First-principles data

Crystal	Space group	System	Theory	Remark	Result
delafossite ScCuO2	R-3m, #166	Sn substitutional on Sc (Sn_Sc), 1/13 substitution	MN15	-	computed E_gap (HOMO-LUMO) 2.951 eV; net spin magnetisation per cell 1 Bohr magnetons; largest local spin magnetic moment μ_spin 0.443 Bohr magnetons
orthorhombic K2 Pt1 Sb2	Cmcm, #63	(100) surface, film 10.3 angstroms in thickness	mBEEF	doubtful: it includes the strain energy of another functional's geometry	surface energy γ 0.3 J/m^2
orthorhombic Br3 Cs4 H1	Cmmm, #65	Te substitutional on Br (Te_Br) (site 1 of 2), doped with 16.7% tellurium	hybrid DFT (HSE06)	doubtful	unit cell dimension a 10.27 Å; unit cell dimension b 14.40 Å; lattice parameter c 5.132 Å
orthorhombic Sn7 Y3	Cmmm, #65	-	DFT (r2SCAN)	-	average volume per atom 26 Å^3/atom
cubic Ag1 Al1	Fd-3m, #227	(001) surface, film 4.0 angstroms in thickness	MS-PBEl	doubtful: the k-mesh, or the interpolation on it, may be too coarse	work function 4.1 eV
tetragonal Co1 Ni4 Si10	I4/m, #87	(101) surface, film 9.1 angstroms in thickness	OFR2	doubtful: it includes the strain energy of another functional's geometry	surface energy γ 1.7 J/m^2
monoclinic Ni2 O7 P1 V1	Cm, #8	neutral antisite vanadium on the Ni sublattice, 33-atom host supercell, chemical potentials taken from the elemental phases	r2SCAN+rVV10	-	defect formation enthalpy ΔH_f -3.1 eV
tetragonal Al1 Cu1 Ni2 Te4	I-4, #82	-	PET-OMat-S (machine-learned potential)	-	average volume per atom 25 Å^3/atom
rhombohedral C7 Hf4 Zr3	R-3m, #166	neutral vacancy on the Zr sublattice (V_Zr) (site 1 of 2), 42-atom host supercell, chemical potentials taken from the elemental phases	PET-OMAD-S (machine-learned potential)	-	defect formation enthalpy ΔH_f 9.4 eV
TiRuNiAl	F-43m	neutral Al-on-Ti antisite, 32-atom cell	DFT (r2SCAN)	-	average DOS within approximately ±0.4 eV of the Fermi level 0.614 states/eV per atom
tetragonal Cu8 In1	I4/mmm, #139	(110) surface, film 11.0 angstroms in thickness	DFT-PBEsol	-	work function 4.6 eV
monoclinic Cd3 Hg2 S3 Se2	C2, #5	(100) surface, film 18.8 angstroms in thickness	HSEsol	-	E_vac − E_VBM 6.5 eV
tetragonal Hf1 Pt7	I4/mmm, #139	(100) surface, film 9.9 angstroms in thickness	DFT (r2SCAN)	-	average DOS within approximately ±0.2 eV of the Fermi level 0.811 states/eV per atom
Cs3H2F	I4/mmm	-	DFT (LDA)	-	average volume per atom 27 Å^3/atom
tetragonal O4 Sn1 V1	I4_1md, #109	(100) surface, film 9.8 angstroms in thickness	r2SCAN+D3(BJ)-ATM	-	surface energy γ 0.9 J/m^2
tetragonal Cu4 Li1 Zn4	I4/mmm, #139	-	DFT (r2SCAN)	-	density 7.715 g/cm³; average nearest-neighbor distance 2.572 Å; unit cell dimension a 7.828 Å; lattice parameter c 3.671 Å; average bond length from Cu to its 12 closest atoms 2.596 Å